## amorphous phase of In-Ga-Zn-O with 2:1:1 cation stoichiometry, O atom (bonded to 3 In; 3.94 Å from the defect) at an O vacancy (charge 0; the missing O was bonded to 4 In; nearest metals In at 1.7 Å, In at 1.9 Å, In at 2.4 Å, In at 2.7 Å and In at 3.6 Å)
HSE06 on r²SCAN geometries results
remark: such values missed their lab check; a learned potential made the glass
quadrupole coupling C_Q of ¹⁷O: -5.50 MHz

## amorphous InGaZnO$_{4}$, Zn atom (bonded to 3 O; to 4 O without the defect; 2.28 Å from the defect) at an O vacancy (charge 0; the missing O was bonded to 2 Ga and 2 Zn; nearest metals Ga at 1.4 Å, Zn at 1.6 Å, Zn at 2.3 Å, Ga at 2.4 Å and Zn at 3.5 Å)
r²SCAN results
remark: such values missed their lab check; a learned potential made the glass
quadrupole coupling C_Q of ⁶⁷Zn: 49.2 MHz
field-gradient asymmetry η: 0.61

## single gas-phase pair of neutral Be and Rh atoms, for the lowest-energy unrestricted determinant found
scalar-relativistic r²SCAN results
net number of unpaired spins (0.4 Å apart): 1
net number of unpaired spins (0.45 Å apart): 1
net number of unpaired spins (0.5 Å apart): 1
net number of unpaired spins (0.6 Å apart): 1
net number of unpaired spins (0.7 Å apart): 1
net number of unpaired spins (0.8 Å apart): 1

## amorphous phase of In-Ga-Zn-O with 3:1:2 cation stoichiometry, O atom (bonded to 3 In and 1 Zn; 2.62 Å from the defect) at an O vacancy (charge +2; the missing O was bonded to 2 In and 2 Zn; nearest metals Zn at 2.1 Å, In at 2.4 Å, In at 2.5 Å, Zn at 2.5 Å and In at 3.2 Å)
LAK on r²SCAN geometries results
remark: such values missed their lab check; a learned potential made the glass
quadrupole coupling C_Q of ¹⁷O: -3.50 MHz

## one Sr atom on defect-free freestanding single-layer 1H-MoSe$_{2}$, adsorption geometry, 81-atom sheet under periodic boundary conditions
HSE06+rVV10 on r²SCAN+rVV10 geometries results
remark: the spin state depends on the k-mesh
highest filled level relative to the vacuum (on the atom's side): -3.60 eV
lowest empty level relative to the vacuum (on the atom's side): -3.32 eV

## single gas-phase pair of neutral Ne and P atoms, lowest electronic state found, relative to the separated-atom limit
scalar-relativistic CCSD(T) results
remark: not checked against measurements
interaction energy (0.35 Å apart): 997.4 eV
interaction energy (0.4 Å apart): 719.5 eV
interaction energy (0.45 Å apart): 540.4 eV
interaction energy (0.5 Å apart): 421.0 eV
interaction energy (0.6 Å apart): 261.3 eV
interaction energy (0.7 Å apart): 150.0 eV

## the gas-phase dissociation CHF=CF → C2F2 + H, parent molecule: 1,2-difluorovinyl radical
PBE0-D3(BJ)//ωB97X-D3(BJ) results
remark: not checked against measurements
bond dissociation energy at 0 K: 2.79 eV

## wurtzite AlN with 16.7% Mg and 16.7% Ti on the cation sublattice, (0001) layer biaxially strained by -1%, one quasi-random Al$_{32}$Mg$_{8}$Ti$_{8}$N$_{48}$ structure, one polar domain
LDA results
remark: the same calculation in r2SCAN+rVV10 missed its lab check
piezoelectric constant d33,f of a clamped film (along its normal): 6.51 pm/V

## 3-layer stack of H-MoTe2 in AbA BcB CaC stacking, site order bottom to top, uppercase = anion, symmetric double-gate doping, T$_{el}$ = 300 K, fixed ions, ΔV = V$_{vac}$(top) − V$_{vac}$(bottom), each extrapolated to the midplane of the outermost atoms
rev-vdW-DF2 results
remark: the same calculation in r2SCAN+rVV10 missed its lab check
electrostatic potential step with 3×10¹³ holes per cm²: -30.2 mV
electrostatic potential step with 1×10¹³ holes per cm²: -73.2 mV
electrostatic potential step with 0.3×10¹³ holes per cm²: -102.1 mV
electrostatic potential step with no carriers: -117.1 mV
electrostatic potential step with 0.3×10¹³ electrons per cm²: -107.6 mV
electrostatic potential step with 1×10¹³ electrons per cm²: -87.7 mV

## gaseous W(PF3)⁺, cation of: (trifluorophosphine)tungsten
ωB97M-V//ωB97X-D3(BJ) results
ground-state spin multiplicity: 6

## single gas-phase pair of neutral He and Tl atoms, lowest electronic state found, relative to the separated-atom limit
scalar-relativistic Hartree-Fock results
remark: not checked against measurements; lacks spin-orbit coupling, which matters here
interaction energy (1.2 Å apart): 12.85 eV
interaction energy (1.3 Å apart): 8.862 eV
interaction energy (1.4 Å apart): 6.200 eV
interaction energy (1.5 Å apart): 4.395 eV
interaction energy (1.6 Å apart): 3.151 eV
interaction energy (1.8 Å apart): 1.660 eV

## supported Al_4 cluster on bare TiN(111), Ti-terminated, best structure from the search, no reaction with the substrate
RPBE results
remark: the same calculation in r2SCAN+rVV10 missed its lab check; a larger cell may hold a lower, longer shape; the slab's magnetism may be an artefact
energy per atom relative to the bulk metal: -0.47 eV
binding energy per atom against free atoms (positive if bound): 3.63 eV
energy to split into adsorbed clusters of 2 and 2 atoms: 0.92 eV

## F on O's site in amorphous In-Ga-Zn oxide (In:Ga:Zn = 3:1:1), at an O site originally bonded to Zn at 1.91 Å, In at 2.02 Å, In at 2.03 Å, Fermi level at the conduction band minimum, against ½F2 and ½O2
DD-PBE0 results
remark: a learned potential made the glass; not checked against measurements; one site in one model; the ion has left its site, so it's more like an interstitial near a neutral vacancy; includes a lasting rearrangement of the glass
formation energy (charge -1): 0.90 eV

## CCHCHCHCC adsorbed on Si-terminated t-WSi$_{2}$(112)
r²SCAN+rVV10//rev-vdW-DF2 results
remark: the same calculation in rev-vdW-DF2 missed its lab check
formation energy (against CH4(g) and H2(g)): 8.38 eV

## aqueous cleavage of the Si-N bond of Si(SiH3)(NH2)2-NHSiH3 (a cluster model of silicon-rich nitride) by HF with H3O⁺, explicit solvation by 3 extra waters, 1 molar etchant in preassociated form, associative channel
ωB97M-V/C-PCM//B3LYP-D4 results
remark: this method missed its lab check; in ωB97M-V/SMD it lies below a neighboring minimum, so is no barrier from that side
Gibbs energy of the first transition state relative to the separated reactants (Si-F forms, 25 °C): -24.3 kJ/mol
Gibbs energy of the third transition state relative to the separated reactants (H transfer, 25 °C): -69.2 kJ/mol

## one Br atom on free-standing monolayer h-BN with a single B vacancy
HSE06-D3(BJ) on r²SCAN+rVV10 geometries results
remark: r2SCAN+rVV10 missed the one such barrier measured; the atom probably desorbs more easily than it passes; partly strain, at r2SCAN+rVV10's lattice constant
barrier to pass through the sheet from where it lands: 2.56 eV